[HSE06] InAl₄P₃As₂ (space group No. 44), ε_biax = -3.6% in the (001) plane, all other strains zero: calculated minimum direct energy gap = 2.205 eV, strain energy Es = 35.39 meV atom⁻¹, average in-plane normal stress (+ tensile, − compressive) = -7.566 GPa
[B3PW91] Ag2BaGeCl6 (space group R3): calculated minimum direct energy gap = 4.610 eV